First-principles data

C3H20N4O10 (#42), at 4 GPa by HSE06+D3(BJ) (remark: doubtful) -> direction-averaged hole mass mh (harmonic mean) 4.901 m_0
C4H5N3O2 (#1), +2% uniaxial strain along [010] by rVV10 -> direction-averaged hole mass mh (harmonic mean) 1.604 m_0, total energy per atom referenced to zero strain 0.391 meV per atom, σ_uniaxial (tensile > 0) 0.608 GPa
Zn3STe2 (P3m1), +0.5% uniaxial strain along [1-100] by DFT (r2SCAN) -> direction-averaged hole mass mh (harmonic mean) 0.328 m_0
CaZn3O4 (Cm) by DFT (r2SCAN) (remark: doubtful) -> direction-averaged hole mass mh (harmonic mean) 0.920 m_0
Al4SSe5 (#12) by r2SCAN-L -> direction-averaged hole mass mh (harmonic mean) 0.870 m_0
C4H3F2N (#61) by vdW-DF3-opt1 -> direction-averaged hole mass mh (harmonic mean) 2.576 m_0
Ba3GeS4 (P4/mmm) by rSCAN -> direction-averaged hole mass mh (harmonic mean) 0.388 m_0, median energy of optical transitions 4.147 eV
inverse spinel Mg2TiO4 (Imma), +3% biaxial strain in the (001) plane by DFT-PBEsol (remark: doubtful) -> direction-averaged hole mass mh (harmonic mean) 2.799 m_0
corundum-type In2S3, -0.75% uniaxial strain along [0001] by DFT (r2SCAN) -> direction-averaged hole mass mh (harmonic mean) 0.730 m_0, total energy per atom referenced to zero strain 0.379 meV per atom, σ_uniaxial (tensile > 0) -0.675 GPa
MgZnO2 (#12), -3% biaxial strain in the (001) plane by DFT-PBEsol (remark: doubtful) -> direction-averaged hole mass mh (harmonic mean) 1.061 m_0
Cl (#61), at 4 GPa by rVV10 (remark: doubtful: it relaxed to a cell whose proportions differ from the given one's by over 8%) -> direction-averaged hole mass mh (harmonic mean) 1.532 m_0
AgSnCl3 (#1) by DFT-PBEsol (remark: doubtful) -> direction-averaged hole mass mh (harmonic mean) 1.248 m_0
Mo4Te7Se (#8), -3.6% biaxial strain in the (100) plane by DFT (LDA) (remark: doubtful) -> direction-averaged hole mass mh (harmonic mean) 0.848 m_0
In3ScO6 (#148), +5.4% shear strain between [11-20] and [0001] by DFT-PBEsol (remark: doubtful) -> direction-averaged hole mass mh (harmonic mean) 2.225 m_0
Cs2InF5 (P4/mmm) by DFT-PBEsol (remark: doubtful) -> direction-averaged hole mass mh (harmonic mean) 5.174 m_0
CsLi2I3 (#115) by MN12-SX (remark: doubtful) -> direction-averaged hole mass mh (harmonic mean) 1.626 m_0
ThSnS3 (#11) by DFT (r2SCAN) -> direction-averaged hole mass mh (harmonic mean) 0.695 m_0, Voigt–Reuss–Hill shear modulus 28.51 GPa, VRH Young's modulus 69.63 GPa, VRH Poisson's ratio 0.221, longitudinal wave speed cL in a polycrystal 3.689 km/s
α-B (#166), +2.4% biaxial strain in the (11-20) plane, other dimensions held by LMBJ -> direction-averaged hole mass mh (harmonic mean) 0.316 m_0; vs experimental value: unstrained B (β-rhombohedral, R-3m): hole mass 1.8 m_e
BaPb2Sc4O9 (#166) by mBEEF -> direction-averaged hole mass mh (harmonic mean) 1.782 m_0
LiLu2OsO6 (#14), on the lattice of LiLa2OsO6 by DFT-PBEsol (remark: doubtful: the gap is so narrow that the bands may be inverted) -> direction-averaged hole mass mh (harmonic mean) 2.263 m_0
NaZnCoH6 (P312) by DFT (r2SCAN) -> direction-averaged hole mass mh (harmonic mean) 1.764 m_0, Voigt–Reuss–Hill shear modulus 22.17 GPa, VRH Young's modulus 57.16 GPa, C11 126.4 GPa, C12 48.66 GPa
KLaSn2O6 (#123) by vdW-DF-cx (remark: doubtful) -> direction-averaged hole mass mh (harmonic mean) 2.063 m_0
GaAl4P4As (#160), +3.6% shear strain between [0001] and [11-20] by DFT (LDA) -> direction-averaged hole mass mh (harmonic mean) 0.322 m_0, total energy per atom referenced to zero strain 3.427 meV per atom, shear component of the stress tensor 1.494 GPa
chalcopyrite MgGeP2, +3% biaxial strain in the (001) plane, other dimensions held by DFT (r2SCAN) -> direction-averaged hole mass mh (harmonic mean) 0.288 m_0, median energy of optical transitions 4.461 eV, total energy per atom referenced to zero strain 18.64 meV per atom, average of the two in-plane principal stresses (tension taken as positive) 4.347 GPa